At the DFT-PBE level, HfSi3C2Ge2 (P3m1) (at 4 GPa) shows a lattice constant a of 3.099 Å, a lattice constant c of 14.06 Å, a density of 6.137 g/cm³ and a mean distance to the nearest neighbour of 2.131 Å.
According to DFT-PBEsol, copper zinc tin sulphide (Cu2ZnSnS4) (I-4) (+4.5% shear strain between [001] and [110]) has a mean distance to the nearest neighbour of 2.303 Å, a shortest distance from Cu to its first shell of neighbours of 2.277 Å and a longest distance from Cu to its first shell of neighbours of 2.285 Å.
At the DFT-r2SCAN level, NaMnTaO5 (C2/c) shows a magnetic moment of 0.38 μB/atom.
According to PET-OMAD-S+D3(BJ) (machine-learned potential), AlB5N6 (P-62m) (+3% biaxial strain in the (0001) plane) has a volume of 9.7 Å³/atom.
According to DFT-PBE, TaTi2CN2 (P3m1) has a density of 8.309 g/cm³, a mean distance to the nearest neighbour of 2.185 Å, a lattice constant a of 2.965 Å, a lattice constant c of 8.314 Å and a mean distance from the Ti site to its 6 nearest neighbours of 2.190 Å.
According to DFT-r2SCAN, an atomically thin sheet of NbSI2 (remark: doubtful) has a hole mass (harmonic mean over directions) of 3.191 m_e.
According to mBJ, Pb2ZrTiO6 (Amm2) has an electron effective mass of 1.19 m_e.
According to DFT-PBEsol, an atomically thin sheet of MnSb2F12 (+0.75% uniaxial strain in its plane, at right angles to a shortest lattice vector) has a magnetic moment of 0.33 μB/atom.
According to MACE-MPA-0 (machine-learned potential), Mn2Fe3 (C2/m) (remark: without LO-TO splitting) has a highest zone-center phonon of 233 cm-1.
At the DFT-PBEsol level, Cd3S2Se (P3m1) shows a lattice constant a of 4.182 Å, a lattice constant c of 20.52 Å, a density of 5.132 g/cm³, a mean distance to the nearest neighbour of 2.548 Å, a shortest distance from Se to its first shell of neighbours of 2.606 Å and a longest distance from Se to its first shell of neighbours of 2.635 Å.
At the MACE-MPA-0 (machine-learned potential) level, AsGaN2 (P3m1) shows a formation energy of 0.15 eV/atom.
According to DFT-r2SCAN, Fe2SbTe (P-6m2) (+1.6% uniaxial strain along [0001]) has a density of states within about 0.2 eV of the Fermi level of 0.936 states/eV per atom, a mean Fermi velocity of 2.652 10⁵ m/s, a spin polarisation near the Fermi level of -40.84 % and a largest spin moment on one atom of 1.997 μB.
At the DFT-PBE level, PtNiTe2 (P-3m1) (+1.5% uniaxial strain along [1-100]) shows a calculated band gap of 0.00 eV.
At the HSE06@PBE level, HfSiC2 (P3m1) shows a calculated smallest direct gap of 1.458 eV.
According to GFN1-xTB (tight binding), Ge5Si11 (Pm) (+1% biaxial strain in the (001) plane) has a calculated band gap of 0.37 eV.
According to DFT-PBE, In3GaAl2N6 (P3m1) (-0.8% uniaxial strain along [11-20]) has a lattice constant a of 3.362 Å, a lattice constant c of 16.55 Å, a density of 5.691 g/cm³, a mean distance to the nearest neighbour of 1.994 Å, a shortest distance from Ga to its first shell of neighbours of 1.948 Å and a longest distance from Ga to its first shell of neighbours of 2.033 Å.
At the DFT-PBEsol level, Ga2AlP3 (Imm2) shows a density of 3.549 g/cm³, a mean distance to the nearest neighbour of 2.357 Å, a lattice constant a of 3.856 Å, a lattice constant b of 11.56 Å, a lattice constant c of 5.445 Å and a mean distance from the P site to its 4 nearest neighbours of 2.359 Å.
According to WC, α′-Ag3In has a lowest optical phonon at the zone centre (negative if imaginary) of 102.0 cm⁻¹.
At the DFT-PBEsol level, Fe4Ni (Fmmm) (-1% biaxial strain in the (001) plane) shows a longest distance from Ni to its first shell of neighbours of 2.411 Å and a strain normal to the (001) plane of 0.779 %.
At the MACE-MPA-0+D3(BJ) (machine-learned potential) level, GaAl3O6 (R-3) (-1% biaxial strain in the (0001) plane) shows a volume of 9.3 Å³/atom.
At the DFT-PBE level, TiPtSi (F-43m) (-1.6% biaxial strain in the (001) plane) shows a lowest optical phonon at the zone centre (negative if imaginary) of 252.3 cm⁻¹, a mean electronic relative permittivity of 18.18 and a long-wavelength refractive index (mean over directions) of 4.264.
According to DFT (LDA), FeNiPBr (P3m1) has a calculated band gap of 0.00 eV.
At the RPBE level, YInN2 (P3m1) (remark: doubtful) shows a hole mass (harmonic mean over directions) of 2.443 m_e.
At the DFT-PBEsol level, Cd3ZnSe4 (P-43m) shows a lattice constant a of 5.975 Å, a density of 5.593 g/cm³ and a mean distance to the nearest neighbour of 2.525 Å.
According to LDA (VWN), ZrWTi2C4 (R-3m) has a density of states within about 0.2 eV of the Fermi level of 0.286 states/eV per atom.
According to DFT-PBEsol, Ni2GeSi (P21/m) (+0.8% biaxial strain in the (100) plane) has a volume of 12.6 Å³/atom.
At the DFT-PBEsol level, Zr2NiAuIn (Cmmm) shows a lattice constant a of 10.26 Å, a lattice constant b of 10.60 Å, a lattice constant c of 3.375 Å, a density of 10.00 g/cm³ and a mean distance to the nearest neighbour of 2.668 Å.
According to DFT-PBEsol, D022 tantalum trialuminide (remark: without LO-TO splitting) has a highest zone-center phonon of 360 cm-1.
At the mBJ level, orthorhombic perovskite magnesium titanium trioxide shows a calculated smallest direct gap of 3.376 eV. When MgTiO3 (R-3) is measured, the band gap is 3.7 eV (298 K).
At the DFT-r2SCAN level, hcp copper (remark: without LO-TO splitting) shows a highest zone-center phonon of 259 cm-1.
According to MS2, lead metatantalate (PbTa2O6) (R3) (remark: doubtful: it includes the strain energy of another functional's geometry) has a formation energy of -2.48 eV/atom.
According to SevenNet-0 (machine-learned potential), ZrTiSi4 (Amm2) (+2.4% biaxial strain in the (001) plane) has a volume of 16.0 Å³/atom.